Computed values

When B on Si's site next to interstitial H in alpha-quartz SiO2 (space group P3221) (net spin 1 μB at charge -1 and 0 μB at charge -2) is calculated with DD-r²SCAN (remark: one charge is never the lowest (negative U); it has rearranged away from the named sites; the pair isn't bound at some charges; such values missed their lab check), the vertical emission energy for radiative electron capture at charge state -1 is 0.26 eV, the vertical excitation energy from the defect level to the CBM, initial charge state -2 is 6.10 eV, the photon energy of vertical emission on hole capture at charge -2, if radiative is 4.48 eV and the E_opt (vertical), hole photoionization to the valence band from charge -1 is 10.32 eV.
When interstitial vanadium in silicon (Si) (total spin moment of 4 μB in the +1 charge state and 5 μB in the 0 charge state) is calculated with HSE06 hybrid DFT (remark: the spin is unsure; this level is far from its measurements; such energies were too low in their lab check), the vertical emission energy for radiative electron capture at charge state +1 is 0.13 eV, the vertical excitation energy from the defect level to the CBM, initial charge state 0 is 0.19 eV, the photon energy of vertical emission on hole capture at charge 0, if radiative is 0.95 eV and the E_opt (vertical), hole photoionization to the valence band from charge +1 is 1.01 eV.
We ran HSE06 hybrid DFT on Os_Zr in monoclinic zirconia (net magnetization 1 μB (q = -3), 0 μB (q = -4), metastable geometry for q = -3) (remark: one charge is never the lowest (negative U); such energies were too low in their lab check) and found that its vertical emission energy for radiative electron capture at charge state -3 is 0.26 eV and its vertical excitation energy from the defect level to the CBM, initial charge state -4 is 2.04 eV.
We ran r2SCAN meta-GGA on Re_Si in beta-silicon nitride (total spin moment of 1 μB in the 0 charge state and 0 μB in the -1 charge state) (remark: such energies were too low in their lab check) and found that its vertical emission energy for radiative electron capture at charge state 0 is 1.41 eV, its vertical excitation energy from the defect level to the CBM, initial charge state -1 is 2.70 eV, its photon energy of vertical emission on hole capture at charge -1, if radiative is 2.29 eV and its E_opt (vertical), hole photoionization to the valence band from charge 0 is 3.58 eV.
When Ag_Hf in monoclinic hafnium oxide (space group P2₁/c, No. 14) (total spin moment of 0 μB in the -1 charge state and 1 μB in the -2 charge state) is calculated with HSE06 hybrid DFT (remark: such energies were too low in their lab check), the vertical emission energy for radiative electron capture at charge state -1 is 2.36 eV and the vertical excitation energy from the defect level to the CBM, initial charge state -2 is 4.76 eV.
When Li on Ga's site next to interstitial H in wurtzite GaN (space group P63mc) (net spin 1 μB at charge 0 and 0 μB at charge -1) is calculated with DD-r²SCAN (remark: such values missed their lab check), the vertical emission energy for radiative electron capture at charge state 0 is 2.10 eV and the E_opt (vertical), hole photoionization to the valence band from charge 0 is 1.59 eV.
We ran r2SCAN meta-GGA on the (As_Si + V_C) complex in 4H-silicon carbide (at the h site of Si and the k site of C, spin moment 1 μB in charge state 0 and 0 μB in charge state -1) (remark: such energies were too low in their lab check) and found that its vertical emission energy for radiative electron capture at charge state 0 is 0.07 eV, its vertical excitation energy from the defect level to the CBM, initial charge state -1 is 1.09 eV, its photon energy of vertical emission on hole capture at charge -1, if radiative is 1.52 eV and its E_opt (vertical), hole photoionization to the valence band from charge 0 is 2.54 eV.